Compound; Space group; Case; Functional; Remark; Result
gas-phase reaction SiI2(CH3)2 → SiI2CH2 + CH4; -; -; PBE0-D3(BJ); not checked against measurements; "ΔrH(298 K) 243.3 kJ/mol; ΔS_rxn (298 K, 1 bar) 142 J/(mol K)"
HCHO/Si(100) adsorption system, bare p(2×2) substrate with buckled dimers; -; adsorbed without dissociation, 0.85/nm²; r2SCAN+rVV10; -; "shortest C(adsorbate)-Si(surface) bond length 1.96 Å; shortest O(adsorbate)-Si(surface) bond length 1.68 Å; largest Δr(C–O) upon adsorption 0.263 Å; largest Δr(C–H) upon adsorption -0.017 Å"
O3 adsorbed on α-cristobalite SiO2(101) with 4.9 F per nm²; -; coverage 0.61 per nm², intact; r2SCAN+rVV10; -; "adsorbate net charge from Bader analysis 0.00 e; adsorption-induced vacuum level shift -0.15 eV"
gas-phase reaction GaMe2(O2CH) → GaMe2 + O2CH; -; -; a collision-limit estimate on PBE0-D3(BJ); not checked against measurements; "log10 of the upper limit to the high-pressure-limit rate constant (s⁻¹) at 200 °C -31.9; log10 of the upper limit to the high-pressure-limit rate constant (s⁻¹) at 300 °C -23.0; log10 of the upper limit to the high-pressure-limit rate constant (s⁻¹) at 400 °C -16.7"
zinc monoxide (ZnO); P6_3mc; manganese on a zinc site at an I1-type (0001) stacking fault, defect charge of 0; r2SCAN; -; "magnetic moment of the manganese atom on the lattice site closest to the fault 4.46 μB; magnetic moment of the manganese atom at a site remote from the fault plane 4.47 μB"
a regular Hf-O bond near the interface of HfO2/nitrided SiO2 on Si(001); -; 1.1 Å into the amorphous SiO2 from interface 2, the first interface of SiO2 with HfO2, total charge 0, reaction: Hf-O + H2O → Hf-OH + H-O; r2SCAN; "one path at one site in one model; the end is hardly a minimum; not checked against measurements"; reaction energy 2.12 eV
amorphous In2O3; -; O atom (of those within 4 Å) whose 1s level changes most at an O vacancy (charge 0); HSE06 ΔSCF on r2SCAN geometries; "not checked against measurements; a learned potential made the glass; most sites may ionize in a larger cell; some sites aren't minima in HSE06; some sites include a lasting rearrangement of the glass"; "mean O 1s core-level binding-energy shift over 12 sites (relative to the O mean in the defect-free film) 0.07 eV; O 1s binding energy minus its mean over O atoms in the defect-free film, lowest of 12 sites -0.34 eV; highest O 1s core-level shift among 12 sites, relative to the mean O 1s binding energy of the defect-free film 0.48 eV; 1σ spread of the O 1s core-level binding-energy shift over 12 sites 0.29 eV; O 1s BE shift vs. the defect-free film's O mean (average of the 5 sites with 3 In as bonded neighbors) -0.02 eV; O 1s BE shift vs. the defect-free film's O mean (average of the 7 sites with 4 In as bonded neighbors) 0.13 eV"
F on the O sublattice at the 180° domain boundary on (010) in polar orthorhombic HfO2 (Pca2_1, No. 29); -; tetragonal mode in phase across the wall, in-register polar layers, +1 charge state, defect position (0.25, 0.75, 0.25) in nonpolar parent cell units, O site of coordination number 3, one defect every 53 Å² of wall, non-crossing wall motion (O within its cation tetrahedron); HSE06 on r2SCAN+rVV10 geometries; not checked against measurements; energy barrier for moving the defect-free domain wall over the same wall area 0.254 eV
free pair of neutral gold atoms; -; lowest electronic state found, relative to the separated-atom limit; scalar-relativistic LDA; not checked against measurements; "interatomic potential at 1.6 Å 22.55 eV; interatomic potential at 1.8 Å 6.711 eV; interatomic potential at 2 Å 0.115 eV; interatomic potential at 2.2 Å -2.339 eV; interatomic potential at 2.4 Å -2.978 eV"
zinc-blende gallium monoarsenide; -; platinum at an interstitial site (Pt(i)); HSE06; -; "d_min(Pt–As), q = +2 2.45 Å; d_min(Pt–As), q = +1 2.47 Å; d_min(Pt–Ga), q = 0 2.40 Å"
capture of a free electron by vapor-phase InCl3(AsH3) with dissociation to InCl3⁻ + AsH3; -; -; r2SCAN-D4//ωB97X-D3(BJ); not checked against measurements; thermodynamic energy threshold E_thr at 0 K -1.95 eV
Al2O3 with an amorphous structure; -; reaction Al-O + H2S → Al-SH + H-O of one molecule with one Al-O bond, one scissile bond of 1.77 Å selected for a low-lying transition state, with 4 O around the target Al and 3 Al around the leaving O, whose other bonds are at 91° and 138° to it; r2SCAN+rVV10; "not checked against measurements; a learned potential made the glass; the search is unsure in glasses with a metal"; reactant complex energy with respect to the isolated molecule and the empty glass 0.47 eV
near-interface oxygen vacancy in a-HfO2/a-InGaZn4O7; -; 1.0 Å from interface 1 in a-HfO2, coordinated by 2 Hf and 1 Zn, EF at the a-InGaZn4O7 VBM, chemical potential referenced to O2 molecules; HISS; "one site in one model; not checked against measurements"; formation energy (q = 0) 5.76 eV
the gas-phase dissociative ionization e⁻ + HfCpF2 → HfCpF⁺ + F + 2 e⁻; -; -; r2SCAN-D4//ωB97X-D3(BJ); not checked against measurements; thermodynamic energy threshold E_thr at 0 K 13.31 eV
glassy InGaZnO4; -; "O atom (bonded to 1 In and 2 Ga; 3.62 Å from the defect) at an O vacancy holding one H (charge -1; as H on metal; the missing O was bonded to 3 In and 1 Zn; nearest metals Zn at 1.6 Å, In at 2.0 Å, In at 2.3 Å, In at 2.5 Å and Ga at 3.6 Å)"; r2SCAN; "not checked against measurements; a learned potential made the glass; metals trap two of the electrons, and in HSE06 such forms are almost never as stable as charge +1; without the cell's charged background, about 0.2 eV higher per unit of positive charge; with the core hole its sign may differ"; "ΔEB(O 1s, initial state) with respect to the pristine-film O average 0.30 eV; initial-state O 1s core-level binding energy shift relative to the same atom in the defect-free structure 0.20 eV"
pre-reaction complex of the gas-phase reaction MoO2Br2 + SiF(OSiH3)3 → MoO2BrF + SiBr(OSiH3)3; -; "singlet; second reactant: a molecular model of a fluoride; surface modeled: silica"; ωB97X-D3(BJ); -; "entropy difference ΔS vs. free reactants (298 K, 1 bar) -181.5 J/(mol K); net charge of the first reactant fragment from Hirshfeld population analysis 0.04 e"
rhombohedral molybdenum(IV) sulfide; -; chlorine replacing sulfur (Cl(S)), 3a site, CN = 3 (Mo), d_avg = 2.40 Å; HSE06; this method missed its lab check; highest stable charge state 1 e
hafnium zirconate (HfZrO4); P2_1; arsenic replacing hafnium (As(Hf)), chemically ordered alloy; r2SCAN with HSE06 band edges; "the host's gap may be too narrow; this method missed its lab check"; "trap level Et − Ev (+/-) 2.46 eV; trap depth Ec − Et (+/-) 3.25 eV"
titanium trialuminide (Al3Ti); I4/mmm; (213) facet, outer planes as cut: Al/Al/Ti/Al at depths of 0.0/0.4/0.7/1.1 Å, axes: 3.8 × 3.8 × 8.6 Å; r2SCAN+rVV10//rev-vdW-DF2; not checked against measurements; work function φ 4.09 eV
Si• with Ge, O and Si back bonds near the interface of HfO2/SiO2 on Si0.75Ge0.25(001) coherently strained to Si; -; 0.6 Å into the Si0.75Ge0.25 from interface 1, the upper (001) face of Si0.75Ge0.25 against SiO2, total charge 0, reaction: Si• + HF → Si-F + H; RPBE; "one path at one site in one model; the released atom ends up bonded, not free; the reactants have a lower arrangement; not checked against measurements"; EIS − E(DB⁰) − E(HF, gas) 0.29 eV
B-O hydrolysis step in the dissolution of borosilicate glass by liquid water (cluster model B(OH)F-OSi(OH)3); -; extra explicit H2O: 3, medium: pure water, mechanism: associative; PBE0-D3(BJ)/SMD//B3LYP-D4; this method missed its lab check; "ΔG(separated reactants → reactant complex) at 25 °C 2.7 kJ/mol; Gibbs free energy of the first transition state (B-O bond formation) relative to the separated reactants at 25 °C 21.9 kJ/mol; ΔG of the first intermediate (adduct) vs. separated reactants at 25 °C -1.0 kJ/mol; relative Gibbs energy of the adduct INT2 (25 °C, separated reactants as zero) 4.9 kJ/mol; ΔG(separated reactants → adduct IM3) at 25 °C 17.1 kJ/mol; ΔG‡ of TS4 (B–O bond scission) measured from the separated reactants at 25 °C 30.4 kJ/mol"
tetragonal (P42/nmc) Hf0.5Zr0.5O2 doped with W on 6.25% of the cation sites and charge-compensating vacancies on 3.12% of the cation sites; -; zero stress, one Zr15Hf14W2O64 special quasirandom structure (SQS); HSE06; "not checked against measurements; the tetragonal cell is distorted, and is tetragonal only on average"; calculated electronic band gap (counting any defect levels) 4.54 eV
gas-phase reaction InEt2(hmds) → InHEt(hmds) + C2H4; -; hmds: bis(trimethylsilyl)amido; PBE0-D3(BJ); -; "magnitude of the imaginary vibrational frequency at the first-order saddle point 895 1/cm; r‡(C···H), breaking 1.666 Å; r‡(In···C), breaking 2.366 Å; In···H separation in the TS structure for the nascent bond 1.875 Å"
single gas-phase pair of neutral S and Pd atoms; -; lowest electronic state found, relative to the separated-atom limit; scalar-relativistic PBE0; not checked against measurements; "interatomic potential at 0.25 Å 7910.8 eV; interatomic potential at 0.3 Å 5245.6 eV; interatomic potential at 0.35 Å 3645.4 eV; interatomic potential at 0.4 Å 2547.4 eV; interatomic potential at 0.45 Å 1822.1 eV; interatomic potential at 0.5 Å 1338.5 eV"